Calculated properties

Task: estimate the rev-vdW-DF2 result for solid Mo(C5H8N2)2(C5H7N2)2(NtBu)2 (C5H8N2 has SMILES Cc1cc(C)[nH]n1, C5H7N2 has SMILES Cc1cc(C)[n-]n1) (molecular crystal, space group Pc, 2 formula units per primitive cell).
Answer: ⟨Mo–N⟩ 2.097 Å, nearest C–H distance between neighboring molecules 2.68 Å, shortest C···C contact between neighboring molecules 3.46 Å and shortest H···H contact between neighboring molecules 2.34 Å